When RuPt2PdSi4 in Pm, #6 is calculated with r²SCAN, the V/N is 14.7 Å³/atom.

When ordered Hf0.5Ti0.5Se1.5Te0.5 in Cm, #8 is calculated with r2SCAN+rVV10, the density of electronic states g(E) within roughly 0.2 eV on either side of the Fermi level is 0.196 states/eV per atom.

We ran PET-MAD-S 1.6 (machine-learned potential) on Sr6AsP2At3 in C2/m, #12 ([100] axis strained uniaxially by +1%) and found that its V/N is 37.4 Å³/atom.

When Au2ZnSiS2Te2 in C2, #5 is calculated with GGA-PBEsol (remark: doubtful), the directionally averaged hole effective mass (harmonic mean) is 0.910 m0.

When Ti5Ru3 in Im-3m, #229 is calculated with mBEEF, the density of electronic states g(E) within roughly 0.2 eV on either side of the Fermi level is 0.491 states/eV per atom, the DOS spin polarization near EF is 18.43 % and the maximum site-projected spin moment is 1.323 μB.

When PdGa4 in Ccce is calculated with LDA (remark: doubtful), the density of electronic states g(E) within roughly 0.2 eV on either side of the Fermi level is 0.326 states/eV per atom.

When MgLaNi2Ga2 in P-3m1 is calculated with GGA-PBEsol, the formation energy from the elements is -0.48 eV atom⁻¹.

We ran EAM (force field) on PtCu3Al6 in P3m1, #156 ((0001) biaxial strain, ε = +1.2%) and found that its V/N is 16.2 Å³/atom.